Simulation summary

PET-OMat-S (machine-learned potential) gives Au3Sn3Si (Cm) a lowest optical phonon at the zone centre (negative if imaginary) of 33.08 cm⁻¹. PET-OMat-S (machine-learned potential) gives LaLuH6 (R-3m) a lowest optical phonon at the zone centre (negative if imaginary) of 22.85 cm⁻¹. MACE-MPA-0 (machine-learned potential) predicts that ScCu2InO4 (P-3m1) (+2% biaxial strain in (0001), no Poisson relaxation) has a lowest optical phonon at the zone centre (negative if imaginary) of 41.67 cm⁻¹. MACE-MPA-0 (machine-learned potential) gives NaNbSe2 (P6_3/mmc) (+2.4% biaxial strain in (0001), no Poisson relaxation) a lowest optical phonon at the zone centre (negative if imaginary) of 29.05 cm⁻¹. SevenNet-0 (machine-learned potential) gives a sheet of Mo2Te3S (+2.4% biaxial strain in its plane) a lowest optical phonon at the zone centre (negative if imaginary) of 48.61 cm⁻¹. LDA gives ordered K0.5Rb0.5Au (Fm-3m) (under biaxial strain of -2.4% in the (001) plane) a lowest optical phonon at the zone centre (negative if imaginary) of 32.67 cm⁻¹. PBE predicts that Ga3AsSb2 (Imm2) (uniaxial ε_[100] = -2.4%, ε⊥ = 0) has a lowest optical phonon at the zone centre (negative if imaginary) of 53.05 cm⁻¹. PBEsol gives LiNa2CuSe2 (P-6m2) (+1% biaxial strain in (0001), no Poisson relaxation) a lowest optical phonon at the zone centre (negative if imaginary) of 63.35 cm⁻¹.